According to r²SCAN+rVV10//rev-vdW-DF2, the reaction H2* + I* → HI* + H* on Si-terminated TiSi(210) (axes b < c < a) (remark: not checked against measurements) has a reaction energy (each species adsorbed separately) of 1.05 eV. According to transition-state theory on rev-vdW-DF2//r²SCAN+rVV10, the etch step (*Si)2(*SiH)SiF + HF(g) → (*Si)2SiF2 + *SiH2 (HF breaking the Si-Si dimer bond; biaxially strained by +2%) on H-terminated Si(100)-(2×1) (one H per dimer atom) (supercell cross-section 1.23 nm²) (remark: r2SCAN+rVV10 missed its lab check on barriers) has a log10 of the rate of crossing the barrier in s⁻¹ (from the gas at 1 Torr, per free site, 25 °C) of -13.6, a log10 of the rate of crossing the barrier in s⁻¹ (from the gas at 1 Torr, per free site, 250 °C) of -6.4, a log10 of the rate of crossing the barrier in s⁻¹ (from the gas at 1 Torr, per free site, 600 °C) of -2.4, a log10 of the rate constant of crossing the barrier in s⁻¹ (from the adsorbed state, 25 °C) of -9.6, a log10 of the rate constant of crossing the barrier in s⁻¹ (from the adsorbed state, 250 °C) of -0.1 and a log10 of the rate constant of crossing the barrier in s⁻¹ (from the adsorbed state, 600 °C) of 4.9. According to rev-vdW-DF2, gaseous Ti(C5Me5)2(NH2) (from the crystal with space group P21/c, 4 formula units per primitive cell) has a dipole moment of 0.35 D, a mean Ti-N bond length of 1.955 Å and a mean Ti-C bond length of 2.390 Å. According to harmonic transition-state theory on optB88-vdW//rev-vdW-DF2, HN(CH3)2* dissociation to N(CH3)2* + H* on the CoSi(100) surface exposing both Co and Si (remark: the same calculation in rev-vdW-DF2 missed its lab check on barriers) has a log10 of the forward rate constant in s⁻¹ (200 °C) of 2.1, a log10 of the forward rate constant in s⁻¹ (300 °C) of 4.0, a log10 of the forward rate constant in s⁻¹ (400 °C) of 5.3, a log10 of the backward rate constant in s⁻¹ (300 °C, per site at unit coverages) of 4.3 and a log10 of the reaction probability per collision from the gas (300 °C) of -0.8. At the HSE06-D3(BJ)//r²SCAN+rVV10 level, the reaction ZnI* + F* → Zn vacancy + ZnFI(g) at a top Zn atom (originally bonded to 4 F and 1 O) on fluorinated wurtzite ZnO(10-10), with 11.9 F per nm² (1.34 nm² cell) (remark: not checked against measurements; the surface is metastable, as it has a lower form) shows a desorption energy of the etch product of 2.67 eV. According to r²SCAN molecular dynamics, a recoil event initiated on the arsenic sublattice of gallium(III) arsenide (space group F-43m, cubic) (PKA bonded to 4 Ga, 144-atom supercell, T = 0 K, recoil about 3° off [100] and 52° from the direction to a bonded neighbor, impact parameter 1.9 Å with the Ga atom 4.3 Å ahead, single trajectory at a PKA energy of 13.1 eV) has a potential energy over the perfect crystal's (at 6.91 fs) of 0.87 eV, a potential energy over the perfect crystal's (at 8.92 fs) of 1.38 eV, a potential energy over the perfect crystal's (at 13.07 fs) of 2.59 eV, a potential energy over the perfect crystal's (at 19.82 fs) of 4.32 eV, a potential energy over the perfect crystal's (at 27.38 fs) of 5.33 eV and a potential energy over the perfect crystal's (at 41.83 fs) of 6.40 eV. At the r²SCAN+rVV10 + SOC level, W on S's site beside a vacancy of S across the layer in free-standing monolayer 2H-WS2 (remark: such values missed their lab check) shows a transition level above valence band (0/-1) of 1.56 eV, a transition level below conduction band (0/-1) of 0.15 eV and a transition level relative to the vacuum level (0/-1) of -4.16 eV. According to RPBE + dilute-defect thermodynamics with r²SCAN vibrations, interstitial Y in YSi (space group Cmcm) (in an open site, not as a dumbbell, lowest such form found) (remark: not checked against measurements) has a log10 of the equilibrium concentration per lattice site at 400 °C (stoichiometric crystal) of -46.2, a log10 of the equilibrium concentration per lattice site at 400 °C (0.2 at.% excess Si) of -53.3 and a log10 of the equilibrium concentration per lattice site at 400 °C (0.2 at.% excess Y) of -34.8. At the r²SCAN on PBEsol geometries level, interstitial B at the 1/2⟨110⟩ 60° dislocation in Cu (space group Fm-3m) (Burgers vector 1/2⟨110⟩, line along ⟨110⟩, glide plane (111), one defect per 7.6 Å of line) (remark: this method missed its lab check) shows a binding energy to the dislocation (positive if they attract) of 0.78 eV. According to r²SCAN+rVV10, AsH3 on hydroxylated monoclinic ZrO2(-111) with 4.5 bridging OH per nm² (undissociated, 0.75 molecules/nm²) has a deformation energy of the surface of 0.05 eV, a deformation energy of the adsorbate of 0.02 eV, an interaction energy of the deformed adsorbate and surface of -0.60 eV, a nonlocal dispersion term of the adsorption energy of -0.21 eV, a zero-point energy change on adsorption of 0.05 eV and a highest harmonic wavenumber of the adsorbate of 2248 cm-1. At the r²SCAN+rVV10 level, polar Pca2₁ ZrO2 containing Sr on 3.12% of cation sites together with compensating O-site vacancies on 1.56% of O sites ((111) epitaxial film, biaxial strain of -1%, alloy modelled by one Zr31SrO63 SQS, spatially uniform switching via a tetragonal structure) shows a volume per cation site (at the transition state) of 33.93 Å³ and a calculated band gap (at the transition state) of 4.1 eV. At the HISS level, a trivalent silicon center (three Si-Si back bonds) plus added oxygen near the (001) Si/HfO2 boundary (0.6 Å inside the Si from interface 1, where its top (001) surface meets HfO2) (remark: one site in one model; a nearby site is lower; a lower state of another sort isn't counted; the site was built around H, so may be tight; a lower structure may be missing; the passivant also bonds to other atoms; not checked against measurements) shows a binding energy (positive if bound) relative to a free O atom (Fermi level at the VBM of Si) of 5.09 eV. According to rev-vdW-DF2, atomic I adsorbed on Al/Rh-terminated RhAl(110) has a zero-point energy change on adsorption of 0.01 eV, a net Bader charge on the adsorbate of -0.30 e, a work function change on adsorption (one adsorbate per 1.01 nm²) of -0.10 eV and a highest harmonic wavenumber of the adsorbate of 114 cm-1. At the HISS level, oxygen interstitial close to the amorphous Al2O3/amorphous InGa3Zn2O8 interface (1.2 Å into the amorphous Al2O3 from interface 2, bonded to 1 Ga + 1 O + 1 Zn at charge +2, bonded to 2 Al + 1 Zn at charge -2, Fermi level at the VBM of amorphous InGa3Zn2O8, against O2 molecules) (remark: one site in one model; not converged with the cell's size; not checked against measurements) shows a formation energy (charge 0) of 0.44 eV. At the r²SCAN-D4//ωB97X-D3(BJ) level, gaseous Ta(NEt2) (name: (diethylamido)tantalum) (remark: not checked against measurements; a ground state's spin is unsure) shows an adiabatic ionization energy (the cation is rearranged) of 6.13 eV. At the PBEsol at r²SCAN's lattice level, Na on Cu's site next to interstitial H in Cu2O (space group Pn-3m) (charge 0, C1 but nearly Cs symmetry, local vibrational mode: the highest of 3) shows a harmonic wavenumber of 1151 cm-1. At the PBE0-D3(BJ)//ωB97X-D3(BJ) level, the gas-phase dissociative ionization e⁻ + RuO2Br2 → RuO2Br⁺ + Br + 2 e⁻ (remark: not checked against measurements; a ground state's spin is unsure) shows a thermochemical threshold energy at 0 K of 12.15 eV. At the r²SCAN+rVV10 with HSE06 band edges level, Si_As in monoclinic arsenic(III) selenide (4e Wyckoff site, 3 Se neighbours, mean distance 2.42 Å) (remark: a charge may not be stable; this method missed its lab check) shows a transition level above valence band (+1/0) of 1.14 eV, a transition level below conduction band (+1/0) of 0.86 eV, a transition level above valence band (0/-1) of 1.20 eV and a transition level below conduction band (0/-1) of 0.80 eV. At the r²SCAN+rVV10 level, the reaction [C2H3O2]* + Mo(PhEt)2 → [C2H3O2]Mo(PhEt)* + PhEt (Mo(PhEt)2 = bis(ethylbenzene)molybdenum) at a full inhibitor layer of acetic acid (bound by AcOH + NH2* → C2H3O2* + NH3; 4.3 per nm²) on amorphous Si3N4 film surface with NH2 and NH site densities of 4.3 and 4.3 nm⁻², respectively (simulation cell cross-section 1.16 nm²) (remark: not checked against measurements; from a constrained structure, not a true saddle; its edge-sharing tetrahedra may be unusually reactive; one patch of a glass that a learned potential made; the slab has a lower form; the top may be a constrained point on the way into the layer) shows a transition-state energy (relative to the separated reactants) of 1.51 eV. According to optB88-vdW//rev-vdW-DF2, adsorbed CH on the (110) surface of tungsten (cell cross-section 1.14 nm^2) has a mean formation energy per adsorbate (0.9 per nm², against CH4(g) and H2(g)) of -0.05 eV, a mean formation energy per adsorbate (3.5 per nm², against CH4(g) and H2(g)) of -0.15 eV, a mean formation energy per adsorbate (5.3 per nm², against CH4(g) and H2(g)) of 0.10 eV, a mean formation energy per adsorbate (7.0 per nm², against CH4(g) and H2(g)) of 0.22 eV, a mean formation energy per adsorbate (8.8 per nm², against CH4(g) and H2(g)) of 0.35 eV and a mean formation energy per adsorbate (10.5 per nm², against CH4(g) and H2(g)) of 0.45 eV. According to DD-r²SCAN, Ni_C in cubic diamond (carbon) (ground-state configuration in each charge state) has an isotropic principal value of the elastic dipole (positive if it expands the crystal) (charge -1, Fermi level at the valence band top) of 26.2 eV. According to LAK + Boltzmann transport with a constant relaxation time, TaBe12 intermetallic (space group I4/mmm, tetragonal) (cell and coordinates from the r²SCAN meta-GGA) (remark: the same calculation in r2SCAN missed its lab check on Hall coefficients for a constant mean free path) has an ordinary weak-field Hall coefficient at 295 K (negative if electron-like) (field along a) of 3.80 ×10⁻¹⁰ m³/C, an ordinary weak-field Hall coefficient at 295 K (negative if electron-like) (field along c) of 6.67 ×10⁻¹⁰ m³/C and an ordinary weak-field Hall coefficient at 295 K (negative if electron-like) (averaged over directions) of 4.76 ×10⁻¹⁰ m³/C. At the scalar-relativistic r²SCAN level, a neutral Ne atom interacting with a neutral Os atom in vacuum (pair potential normalized to the Coulomb repulsion of the bare nuclei, lowest electronic state obtained) (remark: not checked against measurements) shows a screening function (0.25 Å apart) of 0.166, a screening function (0.3 Å apart) of 0.128, a screening function (0.35 Å apart) of 0.0991, a screening function (0.4 Å apart) of 0.0785, a screening function (0.45 Å apart) of 0.0631 and a screening function (0.5 Å apart) of 0.0510. At the HSE06 ΔSCF on r²SCAN+rVV10 geometries level, a C atom (bonded to 3 H and Si; one of 12 alike) of gaseous bis(bis(trimethylsilyl)amido)germanium (Ge(hmds)2) (isolated molecule) shows a core-level C 1s binding energy (from the vacuum level, calibrated to one measured line) of 289.37 eV and a core-level C 1s binding-energy shift (relative to C bonded to 4 H in gaseous CH4) of -1.47 eV.